Calculated properties

- AgHg2InSe4 [Cm], free carriers (electrons): r2SCAN with spin–orbit coupling (remark: The undoped crystal's own electrons and holes change the coefficient by 10 μV/K or more up to 10¹⁸ per cm³ at 300 K, up to 10¹⁹ at 600 K and up to 10¹⁹ at 900 K, and the second set's often at heavier doping and lower temperature too. Those values hang on the gap, and on giving electrons and holes the same relaxation time. r2SCAN usually makes a gap too narrow. HSE06 gives these bands a gap of 0.23 eV) Seebeck coefficient at 600 K (doping 1e+18 per cm³) -40 μV/K, Seebeck coefficient at 600 K (doping 1e+19 per cm³) -65 μV/K, Seebeck coefficient at 600 K (doping 1e+20 per cm³) -43 μV/K
- α-arsenic tritelluride [C2/m], free carriers (electrons): r2SCAN with spin–orbit coupling (remark: The undoped crystal's own electrons and holes change the coefficient by 10 μV/K or more up to 10¹⁸ per cm³ at 600 K and up to 10¹⁹ at 900 K, and the second set's often at heavier doping and lower temperature too. Those values hang on the gap, and on giving electrons and holes the same relaxation time. r2SCAN usually makes a gap too narrow. HSE06 gives these bands a gap of 0.58 eV) Seebeck coefficient at 600 K (doping 1e+18 per cm³) -297 μV/K, Seebeck coefficient at 600 K (doping 1e+19 per cm³) -334 μV/K, Seebeck coefficient at 600 K (doping 1e+20 per cm³) -176 μV/K, Seebeck coefficient at 600 K (doping 1e+21 per cm³) -71 μV/K
- CsAuTe [Pmma], free carriers (electrons): HSE06 with spin–orbit coupling Seebeck coefficient at 600 K (doping 1e+18 per cm³) -467 μV/K, Seebeck coefficient at 600 K (doping 1e+19 per cm³) -272 μV/K, Seebeck coefficient at 600 K (doping 1e+20 per cm³) -104 μV/K
- Cs3CdBr5 [I4/mcm], holes: r2SCAN with spin–orbit coupling (remark: The holes are so heavy that they may hop rather than move in bands, which the calculation assumes) Seebeck coefficient at 600 K (doping 1e+18 per cm³) 765 μV/K, Seebeck coefficient at 600 K (doping 1e+19 per cm³) 567 μV/K, Seebeck coefficient at 600 K (doping 1e+20 per cm³) 368 μV/K, Seebeck coefficient at 600 K (doping 1e+21 per cm³) 163 μV/K